Simulation summary

We ran r²SCAN+U on NaCrF4 (P2_1/c) and found that its mean phonon frequency (Na) is 191 cm-1, its mean phonon frequency (Cr) is 341 cm-1 and its mean phonon frequency (F) is 311 cm-1.
We ran r2SCAN on LaScTeO6 (P-31c) and found that its mean phonon frequency (La) is 116 cm-1, its mean phonon frequency (Sc) is 292 cm-1, its mean phonon frequency (Te) is 256 cm-1 and its mean phonon frequency (O) is 437 cm-1.
When AgMgZn2Se4 (I-42m) is calculated with r²SCAN+rVV10, the mean phonon frequency (Ag) is 88 cm-1, the mean phonon frequency (Mg) is 238 cm-1, the mean phonon frequency (Zn) is 142 cm-1 and the mean phonon frequency (Se) is 144 cm-1.
We ran r²SCAN+rVV10 on Pd2CrO6 (P-1) and found that its mean phonon frequency (Pd) is 264 cm-1, its mean phonon frequency (Cr) is 262 cm-1 and its mean phonon frequency (O) is 472 cm-1.
When MgZn2S3 (Cmc2_1) is calculated with r2SCAN, the mean phonon frequency (Mg) is 261 cm-1, the mean phonon frequency (Zn) is 148 cm-1 and the mean phonon frequency (S) is 262 cm-1.
When AgCuHgGeSe4 (I-4) is calculated with r²SCAN+rVV10, the mean phonon frequency is 131 cm-1, the Debye temperature of the mean phonon frequency is 252 K, the widest phonon gap is 42 cm-1, the zero point energy is 24.4 meV/atom and the isochoric specific heat at 298 K is 0.251 J/(g K).
When TlCu2O2 (Imma) is calculated with r2SCAN, the mean phonon frequency (Tl) is 57 cm-1, the mean phonon frequency (Cu) is 181 cm-1 and the mean phonon frequency (O) is 427 cm-1.
When Sr3Al2MoO9 (P-3m1) is calculated with r2SCAN, the mean phonon frequency (Sr) is 142 cm-1, the mean phonon frequency (Al) is 400 cm-1, the mean phonon frequency (Mo) is 288 cm-1 and the mean phonon frequency (O) is 438 cm-1.
We ran r²SCAN+U on MnP2O6 (manganese(II) metaphosphate) (C2/c) and found that its mean phonon frequency (Mn) is 193 cm-1, its mean phonon frequency (P) is 637 cm-1 and its mean phonon frequency (O) is 530 cm-1.
When Mg5CdS6 (C2/m) is calculated with r2SCAN, the mean phonon frequency (Mg) is 216 cm-1, the mean phonon frequency (Cd) is 101 cm-1 and the mean phonon frequency (S) is 225 cm-1.
When zircon-type scandium vanadate is calculated with r2SCAN, the mean phonon frequency (Sc) is 238 cm-1, the mean phonon frequency (V) is 429 cm-1 and the mean phonon frequency (O) is 433 cm-1.
We ran r2SCAN on Ir2P (Fm-3m) and found that its mean phonon frequency (Ir) is 139 cm-1 and its mean phonon frequency (P) is 336 cm-1.